Computed values

1. wurtzite AlN (P63mc), B on Al's site next to O on N's site, charge 0, spin 1/2, about Cs symmetry, nucleus: Al with 4 N at 1.89 to 1.92 Å, 3.11 Å from the atom with the most spin, mean of 2 alike: r2SCAN on HSE06 geometries (remark: the isotropic part lacks core polarization) isotropic ²⁷Al hyperfine coupling a 24.0 MHz, axial ²⁷Al hyperfine coupling b (A∥ = a + 2b) 1.58 MHz